* adsorbed cyclo[CH(SiCl₃)CHCHCHCH] on the Ni-terminated δ-Ni₂Si(100) surface (axes b < a < c): optB88-vdW//rev-vdW-DF2 (remark: the same calculation in rev-vdW-DF2 missed its lab check) adsorbate binding energy (negative = attractive) -2.18 eV, formation energy referenced to gas-phase HCl, SiH₄, CH₄ and H₂ 1.13 eV
* solid Sn(tBu)2(S2CNMe2)Cl, molecular crystal, space group P21/c, 4 formula units per primitive cell, an ordered model of a disordered crystal: PBE0-D4//rev-vdW-DF2 (remark: the same calculation in rev-vdW-DF2 missed its lab check on differences between like compounds) electronic sublimation energy (no vibrational corrections) 118.6 kJ/mol, molar enthalpy of sublimation at T = 298 K, taken as the electronic sublimation energy minus 2RT 113.6 kJ/mol, D4 dispersion correction to the static sublimation energy 118.5 kJ/mol
* amorphous In-Zn-O with In:Zn = 2:1, In atom (with a share of the trapped electrons; neighbours O at 2.08, 2.09, 2.24 and 2.29 Å; nearest metal Zn at 2.58 Å; 1.68 Å from the defect) at an O vacancy (charge 0; the missing O was bonded to 3 In and 1 Zn; nearest metals In at 1.7 Å, Zn at 1.8 Å, In at 2.2 Å, In at 3.0 Å and In at 3.3 Å): r²SCAN (remark: such values missed their lab check, which had only other elements; a learned potential made the glass; it may ionize in a larger cell) ¹¹⁵In C_Q 216 MHz, η (EFG) 0.09
* gas-phase dissociative electron attachment e⁻ + Zr(iPr)(OMe)3 → Zr(OMe)3 + iPr⁻: B2GP-PLYP-D3(BJ)//ωB97X-D3(BJ) (remark: not checked against measurements) 0 K thermochemical threshold energy 3.03 eV